DFT results

| Crystal | Case | Functional | Remark | Result |
|---|---|---|---|---|
| clean (100) surface of silicon with p(2×2) ordering of buckled dimers | surface Si atom (bonded to 3 Si, and to N of the adsorbate; 0.4 Å below the adsorbate-free surface's top heavy atom; one of 2 alike) beside intact adsorbed Zr(NEtMe)4, 0.42 nm⁻² coverage | HSE06 ΔSCF on r2SCAN+rVV10 geometries | its lab check passed, but had no case like this; partly dissociated, with a bond stretched by over 18% | Si 2p3/2 core-level binding energy (CLBE, from the surface's pre-adsorption vacuum level, aligned to one measured peak) 104.75 eV; silicon 2p3/2 core-electron binding energy shift (ΔCEBE) from the same level in the substrate 0.46 eV |
| clean β-Si3N4(0001) slab | surface Si atom (bonded to H and 3 N; 0.3 Å below the adsorbate-free surface's top heavy atom) beside intact adsorbed SiHMe3, 0.67 nm⁻² coverage | PBEsol ΔSCF on r2SCAN+rVV10 geometries | its lab check passed, but had no case like this; the surface is metastable, as it has a lower form; at best metastable, as a reacted form is lower | Si 2p3/2 core-level binding energy (CLBE, from the surface's pre-adsorption vacuum level, aligned to one measured peak) 106.78 eV; silicon 2p3/2 core-electron binding energy shift (ΔCEBE) from the same level in the substrate 0.06 eV |
| α-cristobalite SiO2(101), 4.9 Si-H nm⁻² | surface Si atom (bonded to 3 O, and to O of the adsorbate; 0.1 Å below the adsorbate-free surface's top heavy atom; one of 2 alike) beside reacted O3 (split into OH (with H from the slab, on Si) and HO2 (with H from the slab, on Si)), 0.61 nm⁻² coverage | r2SCAN ΔSCF on r2SCAN+rVV10 geometries | its lab check passed, but had no case like this; other products may be lower | Si 2p3/2 core-level binding energy (CLBE, from the surface's pre-adsorption vacuum level, aligned to one measured peak) 108.28 eV; silicon 2p3/2 core-electron binding energy shift (ΔCEBE) from the same level in the substrate -0.09 eV; initial-state Si 2p3/2 chemical shift referenced to the substrate signal -0.16 eV; final-state relaxation term in BE(Si 2p3/2) − BE(substrate Si 2p3/2) 0.07 eV |
| pristine (010) facet of Pnma NiSi (smallest lattice constant b) | surface Si atom (bonded to 4 Ni, and to Cl and Nb of the adsorbate; 0.2 Å above the adsorbate-free surface's top heavy atom) beside reacted NbCl5 (split into Cl3Nb (on Ni and Si), Cl (on Si) and Cl (on Ni and Si)), 0.89 nm⁻² coverage | RPBE ΔSCF on r2SCAN+rVV10 geometries | its lab check passed, but had no case like this; the thin slab distorts; the surface is metastable, as it has a lower form; other products may be lower | Si 2p3/2 binding energy (referenced to the Fermi level, calibrated to one measured line) 99.59 eV; silicon 2p3/2 core-electron binding energy shift (ΔCEBE) from the same level in the substrate -0.09 eV |
| bare 4H-SiC(11-20) | surface Si atom (bonded to 3 C, and to Cl of the adsorbate; 0.1 Å below the adsorbate-free surface's top heavy atom) beside intact adsorbed SiMe3Cl, coverage 0.93 per nm² | HSE06 ΔSCF on r2SCAN+rVV10 geometries | its lab check passed, but had no case like this; at best metastable, as a reacted form is lower | Si 2p3/2 core-level binding energy (CLBE, from the surface's pre-adsorption vacuum level, aligned to one measured peak) 105.97 eV; silicon 2p3/2 core-electron binding energy shift (ΔCEBE) from the same level in the substrate 0.41 eV |
| Si0.5Ge0.5(100)-(2×1):H with one H per dimer atom | surface Si atom (bonded to 3 Ge, and to Ti of the adsorbate; 0.1 Å above the adsorbate-free surface's top heavy atom) beside the adsorbed product of the step Si-H* + Ti(OiPr)4 → Si-Ti(OiPr)3* + iPrOH, 0.82 nm⁻² coverage | PBEsol ΔSCF on r2SCAN+rVV10 geometries | its lab check passed, but had no case like this; one random arrangement of the alloy; the product may have lower forms | Si 2p3/2 core-level binding energy (CLBE, from the surface's pre-adsorption vacuum level, aligned to one measured peak) 103.76 eV; silicon 2p3/2 core-electron binding energy shift (ΔCEBE) from the same level in the substrate -0.32 eV |
| bare C54-TiSi2(001) | surface Si atom (bonded to 4 Ti and Si, and to Ti of the adsorbate; level with the adsorbate-free surface's top heavy atom; one of 2 alike) beside intact adsorbed Ti(OiPr)4, coverage 0.64 per nm² | RPBE ΔSCF on r2SCAN+rVV10 geometries | its lab check passed, but had no case like this; the thin slab distorts; the surface is metastable, as it has a lower form | Si 2p3/2 binding energy (referenced to the Fermi level, calibrated to one measured line) 99.01 eV; silicon 2p3/2 core-electron binding energy shift (ΔCEBE) from the same level in the substrate -0.07 eV |
| bare monoclinic ZrO2(-111) | Si atom (in Cl2Si; bonded to 2 Cl, and to 2 O of the surface) of the adsorbed product of the step SiCl3* → SiCl2* + Cl* (earlier: Si2Cl6 dissociates at its bond to SiCl3; SiCl3 = trichlorosilyl), coverage 0.75 per nm² | r2SCAN ΔSCF on r2SCAN+rVV10 geometries | its lab check passed, but had no case like this; the product may have lower forms | Si 2p3/2 core-level binding energy (CLBE, from the surface's pre-adsorption vacuum level, aligned to one measured peak) 107.24 eV |
| clean InP(110) surface | Si atom (in ClH2Si; bonded to 2 H and Cl, and to P of the surface) of reacted SiH2Cl2 (split into ClH2Si (on P) and Cl (on In)), 0.68 nm⁻² coverage | r2SCAN ΔSCF on r2SCAN+rVV10 geometries | its lab check passed, but had no case like this; other products may be lower | Si 2p3/2 core-level binding energy (CLBE, from the surface's pre-adsorption vacuum level, aligned to one measured peak) 106.52 eV |
| fluorinated (001)-oriented m-HfO2 slab with 7.6 bridge-bonded F atoms per nm² | Si atom (in C6H15O3Si; bonded to 3 O, and to O of the surface) of reacted Si(OEt)4 (split into C6H15O3Si (on Hf and O) and C2H5O (on Hf)), 0.95 nm⁻² coverage | PBEsol ΔSCF on r2SCAN+rVV10 geometries | its lab check passed, but had no case like this; one of several forms of this termination; the surface is metastable, as it has a lower form; other products may be lower | Si 2p3/2 core-level binding energy (CLBE, from the surface's pre-adsorption vacuum level, aligned to one measured peak) 108.17 eV |
| hydroxylated anatase TiO2(001), with 4.7 terminal OH per nm² | Si atom (bonded to 3 H and N, and to O of the surface) of intact adsorbed trisilylamine, coverage 0.78 per nm² | PBEsol ΔSCF on r2SCAN+rVV10 geometries | its lab check passed, but had no case like this; the real surface's full reconstruction is left out | Si 2p3/2 core-level binding energy (CLBE, from the surface's pre-adsorption vacuum level, aligned to one measured peak) 106.42 eV |
| bare, unpassivated (0001) surface of the α polymorph of Al2O3 | Si atom (bonded to 2 H and 2 N, and to O of the surface) of intact adsorbed SiH2(NMe2)2, 0.73 nm⁻² coverage | r2SCAN ΔSCF on r2SCAN+rVV10 geometries | its lab check passed, but had no case like this; partly dissociated, with a bond stretched by over 18%; a bond of the surface opens | Si 2p3/2 core-level binding energy (CLBE, from the surface's pre-adsorption vacuum level, aligned to one measured peak) 106.57 eV |